Simulation summary

## AgF6Pd (P-1, triclinic), at 300 K
r2SCAN results
κ_L along a: 2.1 W/m·K
lattice thermal conductivity along [010]: 2.3 W/m·K
κ_lat (c axis): 2.7 W/m·K

## In2O7Ti2 (C2/m, monoclinic), at 300 K
r2SCAN results
κ_L along a: 6.5 W/m·K
lattice thermal conductivity along [010]: 5.9 W/m·K
κ_lat (c axis): 6.2 W/m·K

## AsMgO5V (P2_12_12_1, orthorhombic), at 600 K
r2SCAN results
lattice component of thermal conductivity (κ_l): 1.3 W/m·K
κ_L (isotopically pure): 1.3 W/m·K
κ_lat (grain size 100 nm): 1.2 W/m·K
phonon thermal diffusivity D_ph: 0.43 mm²/s
isochoric heat capacity per unit volume: 2.96 MJ/(m³ K)
specific-heat-weighted anharmonic phonon linewidth in percent of frequency: 7.9

## FeGe2NaO6 (C2/c, monoclinic), at 300 K
r²SCAN+U results
lattice component of thermal conductivity (κ_l): 3.5 W/m·K
κ_L (isotopically pure): 3.5 W/m·K
κ_lat (grain size 100 nm): 2.8 W/m·K
phonon thermal diffusivity D_ph: 1.3 mm²/s
isochoric heat capacity per unit volume: 2.62 MJ/(m³ K)
specific-heat-weighted anharmonic phonon linewidth in percent of frequency: 3.0